First-principles data

[r2SCAN meta-GGA] Ni2FeSbO6 [R3]: Néel temperature TN = 125 K, mean-field critical temperature = 194 K, Curie–Weiss temperature = -135 K, magnon bandwidth W = 52 meV, speed of the fastest magnons = 3.8 km/s, min. magnon speed = 2.4 km/s
[HSE06+SOC] ZnGeAsP [R3m], mobile holes (h⁺): Seebeck coefficient at 300 K and a carrier concentration of 1e+18 cm⁻³ = -8 μV/K, Seebeck coefficient at 300 K and a carrier concentration of 1e+19 cm⁻³ = 170 μV/K, Seebeck coefficient at 300 K and a carrier concentration of 1e+20 cm⁻³ = 110 μV/K, Seebeck coefficient at 300 K and a carrier concentration of 1e+21 cm⁻³ = 29 μV/K
[r2SCAN+SOC] MgGeIrO6 [P-31c]: Ir orbital moment for magnetization along [0.28 0 1] = -0.021 μ_B, O orbital moment for magnetization along [0.28 0 1] = 0.011 μ_B, orbital moment μL of Ir with magnetisation parallel to [120] = 0.010 μ_B, orbital moment μL of O with magnetisation parallel to [120] = 0.010 μ_B
[r2SCAN meta-GGA] Tm2Au2Sn [P42/mnm], 197Au Mössbauer resonance: electric quadrupole splitting at the gold nucleus = 1.09 mm/s, EFG Vzz (Au) = 8.95 ×10²¹ V/m², quadrupole asymmetry parameter for gold = 1
[r2SCAN+SOC] FeOF (iron oxyfluoride) [Pmn21]: magnetocrystalline anisotropy energy per unit volume = 0.32 MJ/m³, E_MCA = 0.065 meV per magnetic atom
[r2SCAN meta-GGA] Ba2Sr6Au [Fm-3m]: electron spin polarisation at εF = -13 %
[r2SCAN with HSE06 band edges] YOF [Pnma], O on F's site, in the growth that favours it most: defect formation energy at mid-gap = -0.53 eV
[r2SCAN meta-GGA] Ba4AgIn [C2/c]: EFG Vzz (Ag) = 7.65 ×10²¹ V/m², quadrupole asymmetry parameter for silver = 0.68, EFG Vzz (In) = 7.76 ×10²¹ V/m², quadrupole asymmetry parameter for indium = 0.78, magnitude of the In quadrupole coupling constant = 145 MHz, In NQR frequency ν_NQR (highest line) = 22.9 MHz